Calculated properties

compound	system	method	remark	infrared intensity (per cell, summed over both in-plane directions) [km/mol]
α-cristobalite SiO2(101) surface with 4.9 single silanol groups per nm²	band of the Al-O stretch of OH bonded to Al (one mode per cell) at the reacting site after the step Al-O-H* + HfCl4 → Al-O-HfCl3* + HCl (earlier: AlMe3 monomer binds at O-H and loses Me as CH4, then H2O replaces the grafted group's Me with OH, releasing CH4 (twice)), computational cell 1.6 nm² in area	PBEsol	not checked against measurements; the product may have lower forms; less sure, as it couples to atoms that were held; rough, from few k-points	52